Computed values

We ran r2SCAN on CaBeC in Pnma and found that its formation energy is -0.17 eV per atom.
We ran HSE06 on LiAlSi in F-43m and found that its formation energy is -0.25 eV per atom.
When CsCuCrSe3 in Cmcm is calculated with r2SCAN, the formation energy is -0.80 eV per atom.
We ran HSE06 on Ho2(BF4)3F3 in C2 and found that its formation energy is -3.51 eV per atom.
When ThMn2SnC in Cmcm is calculated with r2SCAN, the formation energy is -0.32 eV per atom.
We ran r2SCAN on Mn6Au2Sn in Fmmm and found that its formation energy is -0.16 eV per atom.
We ran r2SCAN on LiYSb2 in P4/nmm (non-spin-polarized) and found that its formation energy is -0.93 eV per atom.
We ran r2SCAN on CaMgCu in Pnma and found that its formation energy is -0.10 eV per atom.
We ran PBEsol on Ta2Ni9Zn in I4/mmm and found that its formation energy is -0.34 eV per atom.
When Ca3Ni7Cu2 in R-3m is calculated with r2SCAN, the formation energy is -0.12 eV per atom.
We ran r2SCAN on CaTh3O6 in R-3m and found that its formation energy is -3.73 eV per atom.
We ran r2SCAN on Pd2CdAs in Cmcm and found that its formation energy is -0.35 eV per atom.
When Al6C3N2 in R-3m is calculated with r2SCAN, the formation energy is -0.68 eV per atom.
We ran r2SCAN on NaNiCo2O6 in C2/m and found that its formation energy is -1.32 eV per atom.
When HoCu2Ge2 in I4/mmm is calculated with r2SCAN, the formation energy is -0.55 eV per atom.
When TaFeB in P-62m (non-spin-polarized) is calculated with r2SCAN, the formation energy is -0.50 eV per atom.